Calculated properties

Within DFT-r2SCAN, Zr substituting for Ni at the Σ5 (210)[001] symmetric tilt grain boundary in NiAl with the CsCl structure (one solute atom per 0.73 nm²) (remark: not checked against measurements; a lower, rearranged form isn't counted) is found to have a solute segregation energy to the energetically preferred site from a substitutional site in bulk NiAl (negative if bound) of -1.64 eV.